Calculations on monoclinic KSbO₂ (No. 15) with DFT (r2SCAN) yield a volume per atom of 19 Å3/atom.